{"formula": "Ga3Al2PAs4", "sg": "R3m", "xc": "GFN1-xTB (tight binding)", "volume [Å³ per atom]": 23}
{"formula": "Al5 Cu1 La1", "sg": "P4/mmm", "xc": "PBEsol", "elastic constant C33 [GPa]": 161.8, "elastic constant C44 [GPa]": 31.22, "Poisson's ratio (Hill average)": 0.255, "longitudinal speed of sound in a polycrystal [km/s]": 5.688, "transverse speed of sound in a polycrystal [km/s]": 3.261, "elastic Debye temperature [K]": 405.4}
{"formula": "Br2 Mg1 Sr1", "sg": "R-3m", "xc": "MACE-MPA-0 (machine-learned potential)", "lowest optical phonon at the zone centre (negative if imaginary) [cm⁻¹]": -29.67}
{"formula": "Hf2 Se1 Te5", "sg": "Pm", "xc": "r2SCAN+D3(BJ)", "density [g/cm³]": 7.886, "mean distance to the nearest neighbour [Å]": 2.791, "lattice constant a [Å]": 5.807, "lattice constant b [Å]": 3.901, "lattice constant c [Å]": 10.09, "β of the conventional cell [°]": 98.45}
{"formula": "Co1 O8 S2 Sr1", "sg": "C2/m", "xc": "HSE06", "remark": "without LO-TO splitting", "highest zone-center phonon frequency [cm⁻¹]": 1258}
{"formula": "Ge1 Pt2 Si1 Ti2", "sg": "R3m", "xc": "MACE-MPA-0 (machine-learned potential)", "shear modulus (Hill average) [GPa]": 57.84, "Young's modulus (Hill average) [GPa]": 155.8, "elastic constant C11 [GPa]": 251.1, "elastic constant C12 [GPa]": 132.9, "elastic constant C13 [GPa]": 124.4, "elastic constant C33 [GPa]": 260.9}
{"formula": "As1 Ga2 In2 Sb3", "sg": "Pmm2", "case": "+2% biaxial strain in (100), no Poisson relaxation", "xc": "SevenNet-0 (machine-learned potential)", "energy relative to the unstrained cell [meV/atom]": 6.800, "mean in-plane stress, positive in tension [GPa]": 1.653}
{"formula": "Mo3 Se2 Sn1 Te6", "sg": "P3m1", "xc": "BEEF-vdW", "theoretical band gap [eV]": 0.0}
{"formula": "Mo1 S2 Se4 Sn2", "sg": "P-3m1", "xc": "LDA", "remark": "doubtful: it includes the strain energy of another functional's geometry", "formation energy [eV per atom]": -0.3}
{"formula": "As1 Zr2", "sg": "I4/mmm", "case": "[001] axis strained uniaxially by -1%", "xc": "LDA", "density of states within about 0.2 eV of the Fermi level [states/eV per atom]": 0.621}
{"formula": "Ga1 La4 Mg3", "sg": "R-3m", "case": "external pressure of 2 GPa", "xc": "r2SCAN", "remark": "without LO-TO splitting", "highest zone-center phonon frequency [cm⁻¹]": 218}
{"formula": "Sr3PbTe4", "sg": "Pmmm", "xc": "r2SCAN", "mean electron effective mass [electron masses]": 0.18}
{"formula": "Au1 I2 Rb1", "sg": "P6_3/mmc", "xc": "PET-OMAD-S (machine-learned potential)", "bulk modulus [GPa]": 10}
{"formula": "Pt1 Ta5", "sg": "C2/m", "case": "+1.5% (100) biaxial strain", "xc": "EAM (force field)", "volume [Å³ per atom]": 18}
{"formula": "Cl6 In1 Se1 Tl1", "sg": "I-4", "case": "[001] axis strained uniaxially by -0.8%", "xc": "HLE17", "theoretical smallest direct gap [eV]": 2.487}
{"formula": "Pt1 Si2", "sg": "Fm-3m", "xc": "WC", "density of states within about 0.2 eV of the Fermi level [states/eV per atom]": 0.292}